formula & symmetry & case & functional & result \\
\hline
Ca$_{2}$Pd$_{6}$Sb(100) surface & No. 12 & 9.5 Å thick layer & r2SCAN & density of states within about 0.2 eV of the Fermi level 0.444 states/eV per atom \\
IrPtSi & No. 216 & Bi substitutional on Si (Bi$_{Si}$), site fraction 1/8 & r2SCAN & density of states within about 0.4 eV of the Fermi level 0.302 states/eV per atom \\
Hf4TiC5 & I4/m & Sc substituting for Ti, 1 in 4 & PET-OMat-S (machine-learned potential) & substitution energy 0.61 eV \\
InGa4Al & C2/m & - & PBEsol & shortest distance between two atoms 2.613 Å \\